First-principles data

[r2SCAN+U+rVV10] BiCrCl6 (No. 173): maximum local moment m_max = 2.69 μB, magnetization = 0.00 T, energy of the lowest non-ferromagnetic order relative to the ferromagnetic state = -54 meV per magnetic atom
[r2SCAN+U] LaMn3Cr4O12 (No. 15): maximum local moment m_max = 3.50 μB, magnetization = 1.25 T, energy of the lowest non-ferromagnetic order relative to the ferromagnetic state = 2 meV per magnetic atom
[DFT (r2SCAN)] CdRhO3 (R-3): maximum local moment m_max = 0.46 μB, magnetization = 0.19 T, absolute spin polarisation at the Fermi level = 60 %, energy of the lowest non-ferromagnetic order relative to the ferromagnetic state = 5 meV per magnetic atom
[DFT (r2SCAN)] Ba2FeRuO6 (No. 225): maximum local moment m_max = 3.79 μB, magnetization = 0.00 T, energy of the lowest non-ferromagnetic order relative to the ferromagnetic state = -83 meV per magnetic atom
[r2SCAN+U] Ca2Fe2O7 (No. 227): maximum local moment m_max = 3.03 μB, magnetization = 0.57 T, absolute spin polarisation at the Fermi level = 100 %, energy of the lowest non-ferromagnetic order relative to the ferromagnetic state = 30 meV per magnetic atom
[DFT (r2SCAN)] ZnMnCr4S8 (No. 216): maximum local moment m_max = 4.07 μB, magnetization = 0.32 T, energy of the lowest non-ferromagnetic order relative to the ferromagnetic state = -3 meV per magnetic atom
[DFT (r2SCAN)] Sr3MnN3 (No. 176): maximum local moment m_max = 1.29 μB, magnetization = 0.18 T, absolute spin polarisation at the Fermi level = 99 %, energy of the lowest non-ferromagnetic order relative to the ferromagnetic state = 16 meV per magnetic atom
[DFT (r2SCAN)] KAg2F6 (No. 41): maximum local moment m_max = 0.40 μB, magnetization = 0.00 T, energy of the lowest non-ferromagnetic order relative to the ferromagnetic state = -41 meV per magnetic atom
[DFT (r2SCAN)] CdIr2O6 (No. 162): maximum local moment m_max = 0.69 μB, magnetization = 0.00 T
[DFT (r2SCAN)] MnVO3 (No. 148): maximum local moment m_max = 3.90 μB, magnetization = 0.00 T
[r2SCAN+U+rVV10] FeAu3Cl6 (P-31m): maximum local moment m_max = 3.94 μB, magnetization = 0.00 T, energy of the lowest non-ferromagnetic order relative to the ferromagnetic state = -26 meV per magnetic atom
[r2SCAN+U] BeMnAl2O6 (Pmn21) (remark: the magnetic order is undecided): maximum local moment m_max = 2.55 μB, magnetization = 0.41 T, energy of the lowest non-ferromagnetic order relative to the ferromagnetic state = 0.0 meV per magnetic atom